monoclinic ordered Hf$_{0.5}$Zr$_{0.5}$Cl$_4$ [P2]; optB88-vdW (remark: doubtful); hole mass (harmonic mean over directions): 1.797 m_e
rhombohedral YInSSe$_2$ [R3m]; PBE+D3(BJ); hole mass (harmonic mean over directions): 0.626 m_e
In2TeSe [Pmn21]; PBE; hole mass (harmonic mean over directions): 0.552 m_e; energy of mixing from InSe and InTe in the Pnnm structure: 10.57 meV/atom
monoclinic HfSnGeSiO$_8$ [C2]; PBEsol (remark: doubtful); hole mass (harmonic mean over directions): 5.774 m_e